Computed values

MN12-SX gives Ba₃SrO₄ (Cmmm) an orientationally averaged effective hole mass (harmonic average) of 0.992 m0.